Simulation summary

At the r2SCAN level, K in an interstitial position in ordered In₀.₂₅Al₀.₇₅P in P4̄3m, No. 215 (ordered alloy) (remark: this charge state isn't settled) shows a nearest-neighbour K–P distance, charge state -1 of 2.75 Å.